Calculated properties

Q: What does r2SCAN+U give for Cu$_{2}$LaBa$_{2}$TlO$_{7}$ in No. 25?
A: The theoretical least direct gap is 1.13 eV and the theoretical band gap with spin-orbit coupling is 1.04 eV.

Task: estimate the r2SCAN result for CoMg$_{2}$H$_{4}$ in No. 63.
Answer: mean Bader charge (Mg) 1.65 e, mean Bader charge (Co) -0.60 e and mean Bader charge (H) -0.67 e

Task: estimate the r2SCAN+rVV10 result for TmPr$_{2}$K$_{3}$Te$_{6}$ in No. 12.
Answer: distance to the next valence band 0.00 eV

Task: estimate the HSE06 result for Y$_{6}$Sr$_{2}$RaO$_{12}$ in No. 174.
Answer: theoretical band gap 4.49 eV